Calculated properties

Within r²SCAN, the In_Sn defect in Sn3Zr5Si [No. 193] (site fraction 1/12) is found to have a lattice parameter a of 8.674 Å, a lattice constant c of 5.884 Å, a mean distance between the dopant and its 13 nearest neighbours of 3.228 Å and a per-atom volume change ΔV/V0 of 0.114 %.
Sn2In2Ag [No. 107] was studied in LDA, where its average DOS within approximately ±0.2 eV of the Fermi level equals 0.446 states/eV per atom.
Within SG4, a (100)-oriented surface of NiCuLaGe2 [No. 119] (film 6.3 angstroms in thickness) is found to have an electron work function of 3.73 eV.
Sn2ZrS5Se [No. 8] was studied in rVV10, where its mean atomic volume equals 24.3 Å³/atom.
A 2D slab of SrO4Cl2 was studied in HSE03, where its theoretical largest eigenvalue gap in the neighborhood of the Fermi level equals 4.433 eV and its theoretical HOMO-LUMO gap equals 4.433 eV.
Within GGA-PBEsol, NiPd2Pt3Co4 [No. 123] is found to have a net magnetic moment μ of 1.00 Bohr magnetons per atom.
Within optB86b-vdW, Ni6FeGe [No. 123] is found to have an average DOS within approximately ±0.4 eV of the Fermi level of 0.852 states/eV per atom, a degree of spin polarisation around EF of -32.99 % and a highest spin magnetic moment among all atomic sites of 2.867 μB.
Within optB88-vdW, ordered In0.5Al0.5P0.25As0.75 [No. 25] is found to have a theoretical largest eigenvalue gap in the neighborhood of the Fermi level of 0.600 eV and a theoretical HOMO-LUMO gap of 0.600 eV.